## aqueous conversion of [Al(C6H6O7)(H2O)3]⁺ (octahedral, singlet, ligand bound by 1 alcohol OH and 2 carboxyl O, protonated at carboxyl O and coordinated alcohol O) to [Al(C6H7O7)(OH)(H2O)4]⁺ (octahedral, singlet, ligand bound by 1 carboxyl O, protonated at alcohol O and carboxyl O ×2), balanced by liquid water; ligand, in any protonation state: citrate
PBE0-D3(BJ)/SMD//B3LYP-D4 with no outer waters results
remark: not checked against measurements
standard Gibbs energy change at 25 °C: 46.0 kJ/mol

## one additional O atom incorporated in an amorphous Ti$_{35}$Si$_{22}$N$_{43}$ matrix, in one cell, at the most stable site, with nearby atoms Si 1.66, Ti 2.04, Ti 2.12, Ti 2.20 Å away, without zero-point energy
r²SCAN results
remark: not checked against measurements; a learned potential made the glass
solution energy at the most stable site (per atom, from triplet O2 gas): -4.29 eV

## diamond-structure Si (Fd-3m) in which Al replaces 1.56% of the atoms (N_Al = 7.7×10²⁰ cm⁻³), neutral dopants arranged periodically, fixed undoped r2SCAN cell, without spin-orbit interaction
TASK on r2SCAN geometries results
remark: not checked against measurements
calculated band gap of the undoped host: 1.024 eV

## 4H-SiC, substitutional tellurium on the carbon site, 4H polytype, quasicubic carbon site, +2 charge state, defect density 1 × 10²⁰ cm⁻³, without phonon-electron scattering, orientational average
r2SCAN + T-matrix and Boltzmann transport results
remark: this method missed its lab check on dopants that give free carriers
lattice thermal conductivity at 300 K (with only the defect's mass change): 152 W/(m K)

## amorphous In-Ga-Zn oxide (In:Ga:Zn = 1:1:2), O atom (neighbours Ga at 1.81 Å (which has 3 O), In at 2.10 Å (6 O), In at 2.25 Å (6 O); 2.85 Å from the defect) at an O vacancy (charge +1; the missing O was bonded to 1 Ga and 3 Zn; nearest metals Ga at 1.8 Å, Zn at 2.1 Å, Zn at 2.2 Å, Zn at 2.2 Å and In at 2.9 Å)
LAK on r2SCAN geometries results
remark: not checked against measurements; a learned potential made the glass; it may ionize in a larger cell; this form is never the stable one in HSE06
isotropic ¹⁷O hyperfine coupling: -47.0 MHz
principal ¹⁷O hyperfine value (smallest in size): -35.7 MHz
principal ¹⁷O hyperfine value (middle in size): -36.3 MHz
principal ¹⁷O hyperfine value (largest in size): -69.1 MHz

## OH-terminated m-HfO$_{2}$($\bar{1}$11) (terminal OH: 2.3 nm⁻², bridging OH: 2.3 nm⁻²), surface O atom (bonded to 3 Hf, and to O of the adsorbate; 1.3 Å below the adsorbate-free surface's top heavy atom) beside adsorbed atomic O, θ = 0.76 nm⁻²
r2SCAN on r2SCAN+rVV10 geometries results
Bader charge of O (ground state): -0.79 e

## uncharged 180° domain wall in an SnS-type monolayer of SnS, at +4% strain along the armchair axis with the other axis held, started between two rows, two walls per 10 cells
r2SCAN+rVV10 results
remark: not checked against measurements; the wall may be at a saddle, and functionals differ widely
wall energy (negative if stripes are preferred): 77.77 meV/Å
wall width (from the steepest gradient between rows): 2.9 Å
peak polar displacement between the walls as a share of the uniform layer's: 1.02

## amorphous multicomponent oxide with In, Ga and Zn cations in a mole ratio of 1:2:1, O vacancy (charge +1; the missing O was bonded to 1 In, 2 Ga and 1 Zn; nearest metals Ga at 1.8 Å, Zn at 2.3 Å, Ga at 2.4 Å, In at 2.5 Å and Ga at 3.6 Å)
r²SCAN results
remark: not checked against measurements; a learned potential made the glass; this form is never the stable one in HSE06
standard deviation of the whole ESR pattern from In, Ga and H hyperfine splittings: 82.9 mT
standard deviation of the whole ESR pattern from In, Ga and H hyperfine splittings (without the nucleus that adds most): 11.8 mT
participation ratio of the spin (as a share of a cell of about 170 atoms): 0.034